Within the learned potential PET-MAD (on structures that it relaxed and DFT didn't), cubic Na3SbSe4 [I-43m] (ion: Na, by: vacancy) is found to have a migration barrier for Na by vacancies, by a learned potential of 0.04 eV and a migration barrier for Na by vacancies in all three directions, by a learned potential of 0.04 eV.